Simulation summary

Crystal, Case, Functional, Remark, "ε∞,⊥", ion-clamped dielectric constant parallel to c
lanthanum-doped wurtzite Al0.75Sc0.25N (16.7% of cation sites), "(0001) film, in-plane biaxial strain +1%, a single quasi-random Al28Sc12La8N48 configuration", r2SCAN meta-GGA, the same calculation in r2SCAN+rVV10 missed its lab check, 5.65, 5.76
wurtzite-type Al0.67Sc0.33N containing Ge at 18.8% of cation sites and charge-balancing cation vacancies at 6.25% of cation sites, "stress-free, Al20Sc16Ge9N48 SQS supercell, one configuration", HSE06 hybrid DFT, the same calculation in r2SCAN+rVV10 missed its lab check, 4.96, 5.10
"wurtzite AlN alloyed with Sr and Zr at 12.5% and 12.5% of the cation sites, respectively", "stress-free, Al36Sr6Zr6N48 SQS supercell, one configuration", DFT-LDA, the same calculation in r2SCAN+rVV10 missed its lab check, 5.51, 5.70
yttrium-doped wurtzite GaN (8.33% of cation sites), "(0001) film, in-plane biaxial strain -1%, a single quasi-random Ga44Y4N48 configuration", DFT (PBEsol), the same calculation in r2SCAN+rVV10 missed its lab check, 6.00, 6.24
boron-doped wurtzite Al0.67Sc0.33N (2.08% of cation sites), "stress-free, Al31Sc16BN48 SQS supercell, one configuration", DFT-LDA, the same calculation in r2SCAN+rVV10 missed its lab check, 5.40, 5.72
"wurtzite AlN alloyed with Mg and Zr at 16.7% and 16.7% of the cation sites, respectively", "(0001) film, in-plane biaxial strain -3%, a single quasi-random Al32Mg8Zr8N48 configuration", r2SCAN meta-GGA, the same calculation in r2SCAN+rVV10 missed its lab check, 4.91, 5.12
wurtzite Al0.75Sc0.25N with Mg on 4.17% of the cation sites and O on 4.17% of the anion sites, "stress-free, one quasi-random Al34Sc12Mg2N46O2 cell", r2SCAN meta-GGA, the same calculation in r2SCAN+rVV10 missed its lab check, 4.73, 4.91
wurtzite GaN with Mg on 16.7% of the cation sites and Hf on 16.7% of the cation sites, "(0001) film at +2% biaxial strain, one quasi-random Ga32Mg8Hf8N48 cell", r2SCAN meta-GGA, the same calculation in r2SCAN+rVV10 missed its lab check, 5.64, 5.79